DFT results

1. InLi4SbO6 (#5): r2SCAN meta-GGA average Li Bader charge 0.91 e, average In Bader charge 1.91 e, average Sb Bader charge 2.98 e, average O Bader charge -1.42 e
2. CaTeO3 (#14): r2SCAN shifted to the HSE06 gap E_onset (direct absorption, α = 1/μm) 4.71 eV, theoretical offset of the absorption onset above the band gap 0.28 eV, E_onset (direct absorption, α = 10/μm) 4.93 eV, direct-transition absorption coefficient α(589 nm) 0.00 per μm, ideal solar cell efficiency η (thickness L = 0.5 μm, direct absorption) 0.0 %
3. Cd2Na2O3 (#14): r2SCAN + SOC spin splitting of the valence band 0.00 meV, valence-band spin-splitting strength α_v 0.00 eV Å, CB spin splitting 0.00 meV, conduction band spin splitting parameter α_c 0.00 eV Å
4. C7H3Br2N (C2/m): r2SCAN+rVV10 volume per atom 14 Å^3/atom
5. Cu2Ni5La4 (#10): r2SCAN meta-GGA intensity reflection coefficient at 450 nm 52 %, intensity reflection coefficient at 550 nm 53 %, intensity reflection coefficient at 633 nm 53 %, intensity reflection coefficient at 650 nm 53 %
6. Y13Lu3O24 (#1): r2SCAN meta-GGA shortest Lu–O distance 2.21 Å, shortest Y–O distance 2.23 Å
7. wurtsalt ZnZrN2 (P3m1): GW (G0W0 from r2SCAN) theoretical direct gap E_g^dir 3.84 eV, quasiparticle weight at the valence band maximum 0.77, quasi-particle pole strength at the conduction band bottom 0.79, theoretical E_g^SOC 3.13 eV, theoretical E_g^dir (with SOC) 3.84 eV
8. Pt2Pd4La2Si (#139): r2SCAN meta-GGA real part of the dielectric constant at a wavelength of 633 nm -0.72, imaginary part of the relative permittivity at 633 nm 16